Q: What does DFT-PBE give for Ga4AsSb3 [Amm2] (-1% uniaxial strain along [010])?
A: The maximum first-shell As–neighbour separation r_max is 2.585 Å and the average Poisson strain is 0.240 %.

Q: What does DFT-PBEsol give for InAlAsP [Pmm2] (-2% biaxial strain in the (001) plane)?
A: The maximum first-shell As–neighbour separation r_max is 2.584 Å and the relative change in the (001) interplanar spacing is 2.162 %.

Q: What does DFT-PBEsol give for In2Al3As5 [C2] (-0.5% biaxial strain in the (001) plane)?
A: The maximum first-shell As–neighbour separation r_max is 2.631 Å and the relative change in the (001) interplanar spacing is 0.430 %.

Q: What does DFT-PBE give for As1 Ca3 Sb1 [Pmm2, orthorhombic] ((001)-plane biaxial strain: +1%)?
A: The maximum first-shell As–neighbour separation r_max is 3.048 Å and the relative change in the (001) interplanar spacing is -0.637 %.

Task: estimate the DFT (r2SCAN) result for As4 Li1 Na1 Sn4 [P2/m, monoclinic] ((001)-plane biaxial strain: +0.8%).
Answer: maximum first-shell As–neighbour separation r_max 3.029 Å and relative change in the (001) interplanar spacing -0.588 %

Task: estimate the DFT-PBE result for Al2 As1 P1 [Pm, monoclinic] (-0.8% [010] uniaxial strain).
Answer: maximum first-shell As–neighbour separation r_max 2.479 Å and average Poisson strain 0.195 %

Q: What does DFT-PBE give for In3AlSb3As [Pm] (+3.6% uniaxial strain along [010])?
A: The maximum first-shell As–neighbour separation r_max is 2.735 Å and the average Poisson strain is -1.017 %.

Q: What does DFT-PBE give for Al1 As5 Ga7 P3 [Cm, monoclinic] (+1.5% [001] uniaxial strain)?
A: The maximum first-shell As–neighbour separation r_max is 2.507 Å and the average Poisson strain is -0.319 %.